| Formula | Space group | Case | Theory | Mean outward shift of the defect site's first shell of neighbours [Å] | Largest shift of a host atom [Å] |
|---|---|---|---|---|---|
| Zr2Fe3Ge | P63/mmc | neutral Zr vacancy, 36-atom cell | r2SCAN | -0.039 | 0.330 |
| Hf3ZrP4 | P3m1 | neutral vacant P site (site 2 of 4), 32-atom supercell | r2SCAN | 0.076 | 0.088 |